(010) ZrTiO4 surface (Pc), film 9.9 angstroms in thickness by PBE => ionization potential 7.6 eV
(110) HfSnS4 surface (Imma), film 7.7 angstroms in thickness by HSE06@PBE => ionization potential 6.7 eV
hexagonal diamond Si (P63/mmc), (0001) surface, 6.4 Å film, hydrogen-capped by PBE => ionization potential 4.8 eV
InGaS2 (R3m), atomically thin sheet, layer number N = 1 by PBE+D3(BJ) (remark: doubtful) => ionization potential 6.2 eV
(010) PbZnO2 surface (P21/m), film 9.2 angstroms in thickness by PBEsol (remark: doubtful: the cells may differ in a second way, such as a distortion that only some of them made, so their differences needn't come from the stated change) => ionization potential 5.2 eV
K2NaAlAs2 (Ibam), (010) surface, 15.1 Å film by PBE => ionization potential 2.0 eV
(11-20) MgZrN2 surface (R-3m), film 6.4 angstroms in thickness by PBEsol => ionization potential 3.8 eV
Ge2PBr, atomically thin sheet, at an in-plane biaxial strain of +2% by PBEsol => ionization potential 5.5 eV
In2TeSe (Cm), atomically thin sheet, layer number N = 1 by LDA => ionization potential 5.6 eV
wurtzite ZnTe (P63mc), (11-20) surface, 10.9 Å film by r2SCAN => ionization potential 5.6 eV [experimental value: ZnTe (phase not stated): ionisation energy 5.76 eV (photothreshold)]
BN (P-6m2), atomically thin sheet, layer number N = 1 by rev-vdW-DF2 => ionization potential 6.0 eV
(100) YSc2InN4 surface (I-4m2), film 11.6 angstroms in thickness by PW91 => ionization potential 3.5 eV
(0001) α-Ga2O3 surface (R-3c), film 4.5 angstroms in thickness by HSE06@PBE => ionization potential 7.5 eV
Ga3AlP2As2 (Cm), (010) surface, 9.8 Å film by PBEsol => ionization potential 5.2 eV
(100) Ga2AlPAs2 surface (I-4m2), film 7.9 angstroms in thickness by r2SCAN => ionization potential 5.5 eV
(100) GaAlAs2 surface (Pmn21), film 12.2 angstroms in thickness by r2SCAN => ionization potential 5.4 eV